DFT results

| Crystal | Symmetry | Case | Theory | Remark | Result |
|---|---|---|---|---|---|
| amorphous InGaZnO4 with 6.9 OH groups/nm² | - | C atom (bonded to 3 H and N; one of 8 alike) of intact adsorbed Sn(NMe2)4, at a coverage of 0.86/nm² | r2SCAN+rVV10 | one small patch, and a learned potential made the glass; the surface is metastable, as it has a lower form; at best metastable, as a reacted form is lower | C–H bond length 1.09 Å; C–N bond length 1.48 Å; height h above the top non-H atom of the adsorbate-free slab 0.7 Å |
| amorphous SiO2 with 4.1 OH/nm² | - | reaction O-H* + Mo(cht)(CO)3 → O-Mo(CO)3(cht·H)* (Mo(cht)(CO)3 = tricarbonyl(cycloheptatriene)molybdenum), at a gas pressure of 10 Pa, in a 1.45 nm² simulation cell | transition-state theory on rev-vdW-DF2//r2SCAN+rVV10 | this method missed its lab check on sticking probabilities; a lower path may exist; one patch of a glass that a learned potential made; the product can fall back, so it assumes a further step that takes 1 s; the slab has a lower form | common logarithm of the net per-site reaction rate in s⁻¹ at 150 °C, competition from other reactions ignored -3.4; common logarithm of the net per-site reaction rate in s⁻¹ at 250 °C, competition from other reactions ignored -5.5; common logarithm of the net per-site reaction rate in s⁻¹ at 350 °C, competition from other reactions ignored -6.8; common logarithm of the net per-site reaction rate in s⁻¹ at 450 °C, competition from other reactions ignored -7.8 |
| amorphous In-Ga-Zn oxide (In:Ga:Zn = 1:2:1) | - | O atom (bonded to 2 In and 2 Zn at 2.06 to 2.14 Å), defect-free, quenched sample 3 | r²SCAN | such values missed their lab check; a learned potential made the glass | ¹⁷O QCC (C_Q) 1.83 MHz; η (EFG) 0.71 |
| cleavage of the Si–O bond by HF in water for the Si(OSiH3)F2-OSiH3 cluster model of SiO2 | - | associative pathway, 3 additional explicit waters, etchant concentration 1 mol/L | ωB97M-V/C-PCM//B3LYP-D4 | this method missed its lab check; the change with temperature is unreliable | log10 of the Eyring rate constant per bond (s⁻¹) at 80 °C and 1 M etchant 4.0 |
| single platinum atom on the (110) face of molybdenum | - | - | r2SCAN+rVV10 | this method missed its lab check on metal adatoms | adsorption energy relative to the free atom (negative = bound) -6.681 eV |
| Si(100)-(2×1) with one H on each dimer atom and adsorbed N2H4 | - | molecular adsorbate, areal density 0.85 nm⁻² | ωB97M-V//r2SCAN+rVV10 | not checked against measurements | binding energy to the surface (negative if bound) -0.34 eV |
| reaction Ru(acac)3* + O* → Ru(acac)2* + CH3C(O)2CHC(CH3)O* on Ru(10-15) | - | acac: acetylacetonate | r2SCAN+rVV10//rev-vdW-DF2 | the same calculation in rev-vdW-DF2 missed its lab check; the saddle is only one stage's, and another may be higher; the barrier may be far too high, as the path may not begin at the reactant's lowest pose; DFT didn't follow the whole path | activation barrier with respect to the separately adsorbed reactants 2.16 eV |
| clean MgO(100) slab | - | surface Mg atom (bonded to 5 O; 2.2 Å below the adsorbate-free surface's top heavy atom) beside intact adsorbed TiCl4, at a coverage of 0.71/nm² | r2SCAN ΔSCF on r2SCAN+rVV10 geometries | its lab check passed, but had no case like this; its calibration, in a metal, may not carry over; a bond of the surface opens | Mg 2p3/2 binding energy (referenced to the vacuum level of the adsorbate-free surface, calibrated to one measured line) 53.62 eV |
| polar o-phase (Pca21) ZrO2 (101) film with 12 layers of metal ions and vacuum on both sides | - | c as the polar axis, uptake of 3 H2O per surface plus transfer of 1 H⁺ from the positive to the negative surface, cell area 37 Å² | one-shot HSE06 on r2SCAN+rVV10 orbitals and geometries | this method missed its lab check; sensitive to the arrangement of H; the k-mesh can miss a band edge | bulk-based ionization potential (IP) of the positive polar face 6.27 eV; ionisation energy I from bulk Ev at the surface with negative bound charge 6.12 eV |
| wurtzite gallium(III) nitride | P6_3mc | lithium replacing gallium, total spin moment of 2 μB in the 0 charge state and 1 μB in the -1 charge state | HISS | such barriers missed their lab check, and real ones can be far lower | Marcus barrier for conduction-band electron capture by the 0 charge state 1.55 eV; nonradiative hole capture barrier in the Marcus approximation, charge state -1 before capture 0.01 eV |
| hydroxylated m-HfO2(-111) slab with 2.3 singly coordinated and 2.3 bridge-bonded OH groups per nm² of surface | - | surface Hf atom (bonded to 6 O, and to C of the adsorbate; 1.5 Å below the adsorbate-free surface's top heavy atom) beside intact adsorbed InMe3, at a coverage of 0.76/nm² | r2SCAN+rVV10 | - | smallest bond length d(Hf–O) 2.09 Å; distance from Hf to its farthest bonded O neighbor 2.23 Å; surface–adsorbate Hf–C bond length 2.41 Å |
| 4H-carborundum | - | rhenium replacing silicon, 2b site, CN = 4 (C), d_avg = 1.89 Å | DD-RSH-CAM | spin-orbit coupling matters here, and is left out; less sure for a partly filled d or f shell; a charge may not be stable | ε(2+/+) − Ev 0.26 eV; Ec − ε(2+/+) 3.08 eV |
| β-Si3N4(0001) terminated with 6.0 NH2 and 6.0 NH groups per nm² | - | reaction N-H* + SiMe3(NHSiMe3) → N-SiMe3* + SiMe3(NH2) (first ligand exchange), 1.50 nm² supercell | ωB97M-V//r2SCAN+rVV10 with a CCSD(T) cluster correction | not checked against measurements | reactant adsorption energy (negative if bound) -0.69 eV; E(separated products) − E(separated reactants) -0.21 eV; reaction energy ΔE, separated reactants → adsorbed products (before desorption) -0.73 eV; desorption energy E_des (gaseous product) 0.52 eV |
| bare Cu(111) slab | - | reaction C4H10N* + H2O → BuNH2 + OH* at a full inhibitor layer of butylamine (bound by BuNH2 → C4H10N* + ½ H2; 6.1 per nm²), at a gas pressure of 10 Pa, in a 1.48 nm² simulation cell | transition-state theory on r2SCAN+rVV10 | this method missed its lab check on layers' densities and losses; an unconfirmed saddle; with estimated vibrations | common logarithm of the net per-site reaction rate in s⁻¹ at 150 °C, competition from other reactions ignored -1.1; common logarithm of the net per-site reaction rate in s⁻¹ at 250 °C, competition from other reactions ignored -0.3; common logarithm of the net per-site reaction rate in s⁻¹ at 350 °C, competition from other reactions ignored 0.3; common logarithm of the net per-site reaction rate in s⁻¹ at 450 °C, competition from other reactions ignored 0.8 |
| Nb5Ga13 | Cmmm | r2SCAN-relaxed structure, c < a < b | r2SCAN + Boltzmann transport with a constant mean free path | this method missed its lab check; so anisotropic that a polycrystal's value can lie far from the mean | normal Hall coefficient at 295 K (low field along a, negative for n-type conduction) 6.95 ×10⁻¹⁰ m³/C; low-field ordinary Hall constant at 295 K for a field applied along the b direction (positive if hole-like) 8.85 ×10⁻¹⁰ m³/C; initial slope dρ_H/dB of the ordinary Hall resistivity at 295 K for B ∥ c (negative if electron-like) 8.04 ×10⁻¹⁰ m³/C; orientation-averaged normal Hall coefficient at 295 K (low field, negative for n-type conduction) 7.95 ×10⁻¹⁰ m³/C |
| gas-phase dissociative electron attachment e⁻ + BMe2(O2CH) → BMe2⁻ + O2CH | - | - | PBE0-D3(BJ)//ωB97X-D3(BJ) | not checked against measurements | thermochemical onset at 0 K 5.58 eV |
| amorphous gallium zinc oxide with an atomic Ga:Zn ratio of 2:1 | - | Ga atom (neighbours O at 1.81, 1.84, 1.87 and 1.91 Å; nearest metal Zn at 2.77 Å; 4.71 Å from the defect) at an O vacancy (charge +1; the missing O was bonded to 2 Ga and 1 Zn; nearest metals Zn at 1.9 Å, Ga at 2.1 Å, Ga at 2.3 Å, Ga at 3.5 Å and Zn at 3.8 Å) | HSE06 on r2SCAN geometries | a learned potential made the glass; this form is never the stable one in HSE06 | integrated s spin density within the atom's PAW sphere 0.002 electrons; α minus β p-electron population in the atom's PAW sphere 0.002 electrons; l = 2 spin population in the atom's PAW augmentation sphere 0.001 electrons |